Simulation summary

HSE06 on r2SCAN geometries predicts that an O atom (bonded to 2 In, 1 Ga and 1 Zn; to 1 In, 1 Ga and 1 Zn without the defect; 3.89 Å from the defect) at an O vacancy (charge +2; the missing O was bonded to 2 Ga and 1 Zn; nearest metals Ga at 2.1 Å, Zn at 2.2 Å, Ga at 2.6 Å, Zn at 3.0 Å and In at 3.2 Å) in amorphous InGaZnO4 (remark: such values missed their lab check; a learned potential made the glass) has a ¹⁷O quadrupole coupling constant (C_Q) of -4.07 MHz.
HSE06-D3(BJ)//r2SCAN+rVV10 predicts that SiH2I2 adsorbed on amorphous SiO2 with 4.1 OH per nm² (1.45 nm² cell) (remark: not checked against measurements; one patch of a glass that a learned potential made; the slab has a lower form) has a molecular ΔE_ads (negative for binding) of -0.96 eV.